Simulation summary

Q: What does r2SCAN+rVV10 give for F-43m ZnS(110) on Fd-3m Si(110), fit 2?
A: The separation work is 1.49 J/m², the minimum interfacial distance is 2.17 Å and the interface dipole potential is -0.484 eV.

Q: What does HSE06 + spin-orbit coupling give for a Ga0.1875In0.8125P/In0.6875Al0.3125As0.4375P0.5625 heterostructure on a (001) In0.625Al0.375As substrate?
A: The band offset CBM(In0.6875Al0.3125As0.4375P0.5625) − CBM(In0.8125Ga0.1875P) is 0.158 eV, the band offset VBM(In0.8125Ga0.1875P) − VBM(In0.6875Al0.3125As0.4375P0.5625) is -0.00546 eV, the calculated band gap of Ga0.1875In0.8125P is 1.28 eV and the calculated band gap of In0.6875Al0.3125As0.4375P0.5625 is 1.43 eV.

Q: What does r2SCAN+rVV10 give for a MgPd (111) [Pm-3m]/Ti3Al (0001) [P6_3/mmc] junction?
A: The separation work is 3.42 J/m², the minimum interfacial distance is 2.42 Å and the contact potential difference is 0.0822 eV.

Task: estimate the r2SCAN+rVV10 result for a Ta (110) [Im-3m]/Sr2Ta2O7 (010) [Cmcm] junction.
Answer: minimum interfacial distance 2.13 Å and interface dipole potential 2.05 eV